First-principles data

Calculations on the initial uptake of MoO2Cl2 with no inhibitor on bare Mo(110) versus amorphous TiO2 with 4.1 OH per nm² (precursor at 10 Pa) with transition-state theory on optB88-vdW//r2SCAN+rVV10 (no better than guessing on published processes) (remark: r2SCAN+rVV10 missed its lab check on sticking probabilities; first steps on ideal surfaces, not a film's selectivity; one patch of a glass that a learned potential made; this approach missed its lab check on selectivity; uptake on Mo(110) may be too high; uptake on TiO2 may be too high) yield a log10 of the uptake rate on Mo(110) over that on TiO2 (250 °C) of 0.0, a log10 of the uptake rate on Mo(110) over that on TiO2 (400 °C) of 0.0 and a log10 of the uptake rate on Mo(110) over that on TiO2 (550 °C) of 0.3.